Task: estimate the r²SCAN result for a (110) film of Sc4Ru3Si (thickness: approx. 9 Å, indexing: ordered cell).
Answer: work function 4.20 eV

Task: estimate the TM result for the (100) surface of HfRuNiSi2 (I-4m2) (7.6 Å film).
Answer: work function 4.60 eV

Task: estimate the PBEsol result for the (001) face of tetragonal cesium superoxide (film thickness 17.9 Å).
Answer: work function 4.12 eV

Q: What does HSE06 give for the (10-10) surface of HCoO2 (R-3m) (5.8 Å film) (remark: doubtful)?
A: The work function is 6.47 eV.

Q: What does r2SCAN+SOC give for a sheet of NbW2S5Te (remark: doubtful)?
A: The work function is 5.29 eV.

Q: What does r²SCAN give for the (101) face of TaPt (P4/mmm) (film thickness 18.4 Å)?
A: The work function is 4.87 eV.

Task: estimate the r²SCAN result for the (110) face of Au5Cu2 (C2/c) (film thickness 8.9 Å).
Answer: work function 4.98 eV

Q: What does PBEsol give for the (10-10) face of Hf6GaSb2 (P-62m) (film thickness 19.4 Å)?
A: The work function is 3.92 eV.

Task: estimate the rev-vdW-DF2 result for a (10-10) film of YPt2Ga (thickness: approx. 11 Å, indexing: ordered cell).
Answer: work function 3.95 eV

Q: What does r2SCAN+SOC give for the (11-20) face of Sc3Sb2S (P-3m1) (film thickness 3.9 Å)?
A: The work function is 3.77 eV.

Q: What does r²SCAN give for the (100) face of Fe2Co5Si (Pbam) (film thickness 4.8 Å)?
A: The work function is 4.35 eV.

Task: estimate the PBEsol result for the (110) surface of Sc3RuPt2 (P4/mmm) (7.0 Å film).
Answer: work function 4.06 eV

Task: estimate the r2SCAN+SOC result for the (11-20) surface of MoN2 (P-6m2) (8.7 Å film).
Answer: work function 3.23 eV

Q: What does v2-sregTM give for a (110) film of IrRhZnSn (ca. 9 Å thick)?
A: The work function is 4.88 eV.

Q: What does BEEF-vdW give for the (100) face of Ag5Zn2Ga4 (C2/m) (film thickness 9.2 Å)?
A: The work function is 4.61 eV.

Task: estimate the HSE06 result for the (100) face of La3Cu2Sn2 (Immm) (film thickness 10.9 Å).
Answer: work function 3.40 eV